{"formula": "KLi2RhF6", "sg": "C2/c", "xc": "r2SCAN meta-GGA", "average Bader volume per K atom [Å3]": 19.6, "average Bader volume per Li atom [Å3]": 3.1, "average Bader volume per Rh atom [Å3]": 12.2, "average Bader volume per F atom [Å3]": 14.9}
{"formula": "La2Ni3PdGa4", "sg": "P-4m2", "xc": "r2SCAN meta-GGA", "average Bader volume per La atom [Å3]": 21.3, "average Bader volume per Ni atom [Å3]": 16.6, "average Bader volume per Pd atom [Å3]": 20.1, "average Bader volume per Ga atom [Å3]": 16.6}
{"formula": "cubic Ra2PaTiO6", "sg": "Fm-3m", "xc": "r2SCAN meta-GGA", "average Bader volume per Ra atom [Å3]": 25.3, "average Bader volume per Pa atom [Å3]": 15.2, "average Bader volume per Ti atom [Å3]": 8.3, "average Bader volume per O atom [Å3]": 13.7}
{"formula": "LaPtGa2Si", "sg": "I4mm", "xc": "r2SCAN meta-GGA", "average Bader volume per La atom [Å3]": 21.5, "average Bader volume per Pt atom [Å3]": 25.4, "average Bader volume per Ga atom [Å3]": 15.9, "average Bader volume per Si atom [Å3]": 18.9}